Computed values

Task: estimate the r2SCAN ΔSCF result for a complex of a chlorine-on-oxygen substitution and a nitrogen-on-oxygen substitution (Cl_O–N_O) in cuprite cuprous oxide (charge 0, atom: Cu with 1 O at 1.88 Å, 1 N at 1.89 Å, 5 Cu at 2.43 to 2.48 Å and 1 Cl at 2.80 Å, part of the defect) (remark: such values missed their lab check, which had only other elements).
Answer: core-level Cu 2p binding-energy shift (relative to the perfect crystal) 0.10 eV, initial-state part of the Cu 2p shift (relative to the perfect crystal) 0.06 eV and final-state (screening) part of the Cu 2p shift (relative to the perfect crystal) 0.04 eV

Q: What does PBEsol give for random substitution of iridium by vanadium in iridium (Ir) (Fm-3m, #225) (2.9 defects per 100 lattice sites)?
A: The shortest distance from V to the nearest V is 2.80 Å, the shortest distance from V to the nearest Ir is 2.62 Å and the shortest distance from Ir to the nearest Ir is 2.63 Å.

Q: What does BEEF-vdW on rescaled rev-vdW-DF2 geometries give for out-diffusion of C at Si-terminated C49-TiSi2(021) (axes a < c < b, 1.2 C atoms/nm², from its most stable site 2.37 to 4.73 Å deep to that up to 2.37 Å deep) (remark: not checked against measurements; the real surface would probably be partly covered by its own adatoms; a lower route may have been missed; not the effective barrier, as the route passes a lower minimum that would trap the atom)?
A: The energy of the saddle point relative to the starting site (without zero-point energy) is 1.77 eV.

Q: What does r2SCAN give for Se on Ge's site at the 90° Shockley partial in Ge (Fd-3m) (Burgers vector 1/6⟨112⟩, line along ⟨110⟩, glide plane (111), core structure: glide set, with the double-period reconstruction, one defect per 16.1 Å of line) (remark: this method missed its lab check in Si)?
A: The binding energy to the dislocation (positive if they attract, Fermi level at mid-gap, charge 0 at the core and +1 in the bulk) is 1.13 eV and the binding energy to the dislocation (positive if they attract, charge 0) is 1.32 eV.

Q: What does r2SCAN give for an iridium interstitial (Ir_i) in gallium arsenide (GaAs) (most favourable atomic arrangement for each defect charge)?
A: The relaxation volume (charge 0) is 18.6 Å³, the slope of the formation energy with tensile biaxial strain in the (001) plane (charge 0, minimum over orientations) is -118 meV/%, the slope of the formation energy with tensile biaxial strain in the (001) plane (charge 0, maximum over orientations) is -53 meV/%, the slope of the formation energy with tensile strain under uniaxial stress along [110] (charge 0, minimum over orientations) is -75 meV/% and the slope of the formation energy with tensile strain under uniaxial stress along [110] (charge 0, maximum over orientations) is -8 meV/%.

Q: What does r2SCAN ΔSCF on r2SCAN+rVV10 geometries give for a Si atom (in C6H18ClGaSbSi2; bonded to 3 C and Sb; one of 2 alike) of the adsorbed product of the step O-GaCl2* + Sb(SiMe3)3 → O-GaCl(Sb(SiMe3)2)* + SiMe3Cl (earlier: GaCl3 monomer binds at O-H and loses Cl as HCl) on α-cristobalite SiO2(101) with 4.9 single silanols per nm² (coverage 0.61 per nm²) (remark: not checked against measurements; the product may have lower forms; less sure, as electrons probably drifted into a level that the hole pulls down)?
A: The core-level Si 2p3/2 binding-energy shift (relative to Si bonded to 3 C and Sb in gaseous Sb(SiMe3)3) is 0.14 eV and the final-state (screening) part of the Si 2p3/2 shift (relative to Si bonded to 3 C and Sb in gaseous Sb(SiMe3)3) is -0.49 eV.

Q: What does G0W0@ωB97X-D3(BJ)//ωB97X-D3(BJ) give for gaseous Nb(NtBu)F (name: (tert-butylimido)fluoroniobium) (remark: not checked against measurements)?
A: The binding energy of occupied level 19 (counted from the highest, with levels of like energy grouped) is 26.5 eV and the binding energy of occupied level 20 (counted from the highest, with levels of like energy grouped) is 34.3 eV.

Q: What does r2SCAN give for an O atom (bonded to 4 In; 3.46 Å from the defect) at an O vacancy holding two H (charge +2; as one H on metal and a hydroxyl; the missing O was bonded to 2 In and 1 Zn; nearest metals Zn at 1.8 Å, In at 2.2 Å, In at 2.5 Å, In at 3.4 Å and In at 3.4 Å) in amorphous In-Zn oxide (In:Zn = 5:1) (remark: not checked against measurements; a learned potential made the glass; without the cell's charged background, about 0.2 eV higher per unit of positive charge; with the core hole its sign may differ)?
A: The initial-state O 1s binding-energy shift (relative to its element's mean in the defect-free film) is -0.16 eV and the initial-state O 1s binding-energy shift (relative to the same atom without the defect) is -0.05 eV.

Task: estimate the rev-vdW-DF2 result for the reaction Zr(CH3O)* + H* → Zr* + CH3OH* on Al-terminated D023-ZrAl3(110) (remark: the saddle is only one stage's, and another may be higher; DFT didn't follow the whole path).
Answer: Zr-O distance in the transition state (breaking bond) 3.04 Å, O-H distance in the transition state (forming bond) 0.98 Å, magnitude of the transition state's imaginary frequency (rigid slab) 40 cm-1, net Bader charge on the adsorbate in the transition state 0.48 e and zero-point correction to the forward barrier 0.14 eV

Q: What does r2SCAN give for Ag at the Σ9 (114)[1-10] symmetric tilt grain boundary in fcc Rh (GB solute coverage = 0.82 atoms nm⁻²) (remark: this method missed its lab check)?
A: The segregation energy from its most stable site in bulk Rh (negative if bound) (most stable site) is -0.80 eV.

Task: estimate the HSE06 result for a complex of zinc on a lattice site and zinc on a lattice site (Zn_Si–Zn_Si) in silicon (Si) (spin state with total moment 2 μB for defect charge 0 and 1 μB for defect charge -1) (remark: the spin is unsure).
Answer: transition level above valence band (0/-1) 0.29 eV and transition level below conduction band (0/-1) 0.84 eV

Task: estimate the r2SCAN+rVV10 on rescaled r2SCAN geometries result for He trapped at a vacancy of C in TaC (Fm-3m) (remark: not checked against measurements).
Answer: log10 of the vacancies per host atom needed to trap half of the He (100 °C) -29.5, log10 of the vacancies per host atom needed to trap half of the He (400 °C) -17.0 and log10 of the vacancies per host atom needed to trap half of the He (800 °C) -11.3

Q: What does PBE0-D3(BJ)//ωB97X-D3(BJ) give for the bimolecular oxidative-addition reaction between IrCl3(g) and SiH2Cl2(g) producing IrH(SiHCl2)Cl3(g) (remark: the same calculation in ωB97M-V missed its lab check on activation energies; strong spin-orbit coupling is left out)?
A: The transition-state enthalpy at 298 K (relative to the separated reactants, triplet path, step 1 of 2) is -36.0 kJ/mol.

Q: What does r2SCAN on HSE06 geometries give for a complex of a germanium-on-aluminum substitution and an aluminum vacancy (Ge_Al–V_Al) in aluminum nitride (AlN) (charge +1, spin 3/2, about Cs symmetry, nucleus: Ge with 4 N at 1.81 to 1.89 Å, part of the defect, 3.75 Å from the atom with the most spin) (remark: the isotropic part lacks core polarization)?
A: The isotropic ⁷³Ge hyperfine coupling a is 1.77 MHz and the axial ⁷³Ge hyperfine coupling b (A∥ = a + 2b) is -0.05 MHz.

Q: What does RPBE give for Cu at the Σ9 (114)[1-10] symmetric tilt grain boundary in bcc W (1.17 solute atoms per nm²) (remark: the same calculation in r2SCAN missed its lab check)?
A: The segregation energy from its most stable site in bulk W (negative if bound) (most stable site) is -1.02 eV.

Task: estimate the RPBE//rev-vdW-DF2 result for splitting of RuH2(PF3)4* into RuH2(PF3)3* and PF3* on the (0001) face of ruthenium with preadsorbed oxygen at 7.5 × 10¹⁴ cm⁻² (slab area 1.59 × 10⁻¹⁴ cm² per cell) (remark: an earlier saddle may be higher; further bonds break past the saddle).
Answer: energy of the transition state relative to the gas-phase reactant 1.73 eV

Task: estimate the HSE06 on r2SCAN geometries result for yttrium oxide (Y2O3) (Ia-3, #206) (cubic bixbyite under relaxed (011)[100] shear) (remark: the same calculation in r2SCAN missed its lab check; earlier instabilities weren't tested).
Answer: ideal shear strength (estimated at r2SCAN's peak strain) 14.7 GPa

Task: estimate the PBEsol result for Ru in place of Si at the coincidence heterointerface of tetragonal MoSi2(110) and Si-terminated zinc-blende (3C) SiC(111) (one solute per 0.71 nm² of interface, lattice-matched at 4:9 surface cells with a 0.1° twist, mismatch strain of -2% and -2.3% taken up by SiC) (remark: the same calculation in r2SCAN missed its lab check; an idealized interface, with no sites tried inside the SiC).
Answer: Rice-Wang change in the work of separation per solute atom (negative if embrittling) (solute on the MoSi2 fracture surface) -0.13 eV

Task: estimate the result of a mean-field microkinetic model on optB88-vdW//rev-vdW-DF2 (worse than guessing on published processes) for thermal ALD of Cu on Cu(111) from Cu(P(CH3)3)(acac), then HI, then H2 (doses: 10 Pa for 2 s then 100 Pa for 10 s then 100 Pa for 10 s, with 5 s purges, acac: acetylacetonate) (remark: this model missed its lab check; the model has no sink for the precursor's carbon, so any that stays limits growth; unlimited, CVD-like growth from an endless supply of gas, with solid C favoured).
Answer: net Cu growth per cycle (400 °C) 140 atoms/nm²

Q: What does r2SCAN give for an O atom (bonded to 1 Ga and 2 Zn; to 2 Ga and 2 Zn without the defect; 2.45 Å from the defect) at an O vacancy (charge 0; the missing O was bonded to 2 Ga and 2 Zn; nearest metals Zn at 1.6 Å, Zn at 1.6 Å, Ga at 1.9 Å, Ga at 2.5 Å and Ga at 3.5 Å) in a-Ga-Zn-O (cation ratio Ga:Zn = 2:1) (remark: such values missed their lab check; a learned potential made the glass)?
A: The quadrupole coupling C_Q of ¹⁷O is 3.07 MHz and the field-gradient asymmetry η is 0.86.

Task: estimate the LAK on r2SCAN geometries result for InN (P63mc) with Te on 6.25% of the N sites (2.0×10²¹ cm⁻³) (periodic array of neutral dopants, at the undoped r2SCAN lattice, no spin-orbit coupling) (remark: not checked against measurements).
Answer: Fermi level above the conduction band edge (undoped host with as many electrons in jellium) 2.031 eV

Q: What does harmonic transition-state theory on RPBE//rev-vdW-DF2 give for the dissociation of adsorbed TiCl4 into adsorbed TiCl3 and Cl on the Ti-covered, Al-terminated Al3Ti(110) surface (17.9 Ti nm⁻²) (slab area 1.4 × 10⁻¹⁴ cm² per cell) (remark: the surface itself rearranges; may be too fast, as any rise to the separated fragments isn't counted)?
A: The log10 of the reaction probability per collision from the gas (300 °C) is 0.0.

Task: estimate the ωB97M-V/SMD//B3LYP-D4 with no outer waters result for aqueous [Cu(C3H4N2)3(H2O)2]²⁺ (square pyramidal, doublet, ligand bound by 3 ring N, protonated at ring N ×3; ligand, in any protonation state: imidazole).
Answer: lowest Wiberg bond order from Cu to the ligand's ring N 0.24, highest Wiberg bond order from Cu to the ligand's ring N 0.26, lowest Wiberg bond order from Cu to water 0.05 and highest Wiberg bond order from Cu to water 0.14

Task: estimate the r2SCAN-D4/SMD//B3LYP-D4 result for the aqueous wet-etch step in which HF breaks the Si-Cl bond of Si(SiH3)3-Cl (a cluster model for silicon previously etched with a halogen) (2 extra explicit H2O, [etchant] = 1 M, associative pathway) (remark: this method missed its lab check).
Answer: Gibbs energy of the reactant complex relative to the separated reactants (25 °C) 32.9 kJ/mol, Gibbs energy of the first transition state relative to the separated reactants (Si-F forms and H transfer, 25 °C) 32.1 kJ/mol, Gibbs energy of the intermediate relative to the separated reactants (adduct, 25 °C) 27.4 kJ/mol, Gibbs energy of the second transition state relative to the separated reactants (Si-Cl breaks and H transfer, 25 °C) 59.4 kJ/mol and Gibbs energy of the product complex relative to the separated reactants (25 °C) 9.4 kJ/mol